Simulation summary

hydroxylated monoclinic HfO2(-111), with 2.3 terminal OH and 2.3 bridging OH per nm², surface Hf atom (bonded to 6 O, and to N of the adsorbate; 1.5 Å below the adsorbate-free surface's top heavy atom; one of 2 alike) beside intact adsorbed SiH2(NEt2)2, coverage 0.57 per nm² / PBEsol ΔSCF on r2SCAN+rVV10 geometries (remark: its lab check passed, but had no case like this; less sure for a transition metal in a compound) / core-level Hf 4f7/2 binding-energy shift (relative to the substrate's own line) 0.02 eV